First-principles data

Crystal & Space group & System & Theory & Remark & Result \\
\hline
a-Al2O3 slab with 7.2 surface OH per nm² & - & tetrakis(dimethylamido)molybdenum adsorbed on a full inhibitor layer of acetylacetone (enol) (bound by Hacac + OH* → C5H7O2* + H2O; 3.6 per nm²), less one molecule per cell,, in-plane cell area 1.11 nm², pressure of the gas 10 Pa & transition-state theory on rev-vdW-DF2//r2SCAN+rVV10 & not checked against measurements; one patch of a glass that a learned potential made; the slab has a lower form; with estimated vibrations & log10 θ_eq of the intact molecule at 250 °C, neglecting reactions -9.6 \\
Ir & Fm-3m & F migration by the interstitial mechanism & PBEsol + harmonic transition-state theory on rescaled r2SCAN geometries and vibrations & not checked against measurements; most of the impurity would be trapped at vacancies, so a measured diffusivity would be lower & base-10 logarithm of the diffusivity D (m²/s) at 100 °C -23.0; base-10 logarithm of the diffusivity D (m²/s) at 400 °C -15.4; base-10 logarithm of the diffusivity D (m²/s) at 800 °C -11.9; activation energy for diffusion from the Arrhenius slope at 400 °C 1.26 eV; log10 D_0 (D_0 in m²/s, T = 400 °C) -6.0 \\
third intermediate in the aqueous cleavage of the Si-O bond of Si(OH)2F-OSiH3 (a cluster model of SiO2) by acid hydrolysis with H3O⁺ & - & 6 further explicit waters, etchant at 1 mol/L, associative path; at this point: adduct & ωB97M-V/SMD//B3LYP-D4 & - & Wiberg bond index (WBI) for the Si-O bond to the departing group 0.34; q_IAO(central Si) 1.93 e; leaving O atom charge (IAO) -0.85 e \\
bare copper(111) & - & reaction Ru(EtCp)2 → Ru(EtCp)* + EtCp* (Ru(EtCp)2 = bis(ethylcyclopentadienyl)ruthenium) at a full inhibitor layer of 3-hexyne (bound by hexyne → C6H9* + ½ H2; 2.7 per nm²), in-plane cell area 1.48 nm², pressure of the gas 10 Pa & transition-state theory on rev-vdW-DF2//r2SCAN+rVV10 & not checked against measurements; a surface atom is drawn up, over an unknown barrier; from a constrained structure, not a true saddle; the final products' energy is unknown; with estimated vibrations & log10 of the site-normalized net reaction rate in s⁻¹ at 150 °C, with competing channels neglected -37.2; log10 of the site-normalized net reaction rate in s⁻¹ at 250 °C, with competing channels neglected -30.2; log10 of the site-normalized net reaction rate in s⁻¹ at 350 °C, with competing channels neglected -25.4 \\